LiAlSiGeO6 [P2], +0.5% biaxial strain in the (010) plane
functional: PBE0
theoretical minimum direct band gap: 7.190 eV

Li₄NCl [R-3m]
functional: WC
theoretical minimum direct band gap: 1.742 eV

C₁₀H₁₀Cl₄N₂Pt [C2/m]
functional: r²SCAN+rVV10
theoretical minimum direct band gap: 1.014 eV

C6H14O5 [C2]
functional: DD-r²SCANH
theoretical minimum direct band gap: 10.23 eV

Li₄Sr₄Bi₃Sb (lithium strontium bismuth antimonide) [I4mm], uniaxial ε_[100] = +1.5%, ε⊥ = 0
functional: evGW0@r²SCAN
theoretical minimum direct band gap: 1.417 eV

C₁₂H₁₂N₂Te₂ [P-1], at p = 1.5 GPa
functional: TASK
theoretical minimum direct band gap: 1.961 eV

ScGa₂YN₄ (scandium gallium yttrium nitride) [Pmm2]
functional: r²SCAN50
theoretical minimum direct band gap: 6.173 eV

GaAl₂As₃ (gallium aluminum arsenide) [P3m1], +1.2% equibiaxial strain in (0001)
functional: MGGAC
theoretical minimum direct band gap: 2.256 eV

Pb₂In₂S₃Po₂ [P-3m1]
functional: HSE06
theoretical minimum direct band gap: 0.260 eV

MoF6 [Pnma], +0.75% uniaxial strain along [001]
functional: GW (G0W0@r²SCAN)
theoretical minimum direct band gap: 7.616 eV

ordered InP₀.₅As₀.₅ [Pm], +0.5% equibiaxial strain in (100)
functional: HSE06
theoretical minimum direct band gap: 0.843 eV

Cd₂Zn₄SSe₅ [Cm]
functional: PBEsol
theoretical minimum direct band gap: 0.962 eV

CdSiBr₆ [R-3]
functional: MS2
theoretical minimum direct band gap: 1.755 eV

GaAl5As6 [Pmm2], at 1 GPa
functional: HSE06
theoretical minimum direct band gap: 2.084 eV

NaMgBiI₆ (sodium magnesium bismuth iodide) [P312]
functional: HSE06
theoretical minimum direct band gap: 3.536 eV
mh* (harmonic average over directions): 1.363 m0

CsInMo₂O₈ (cesium indium molybdenum oxide) [P-3m1], ε_[11-20] = -2.4%, uniaxial
functional: MS1
theoretical minimum direct band gap: 4.522 eV